Computed values

| Compound | System | Theory | Remark | σ_n (direct multiphonon, 300 K, q = 0) [cm²] |
|---|---|---|---|---|
| anatase (TiO2) | Cr_Ti defect, net spin 2 μB at charge 0 and 3 μB at charge -1 | DD-r²SCAN + one-dimensional multiphonon theory with HSE06 coupling | the carrier changes its orbital on the way; other routes probably dominate; such values missed their lab check badly, and real capture can be far faster | 5.3e-21 |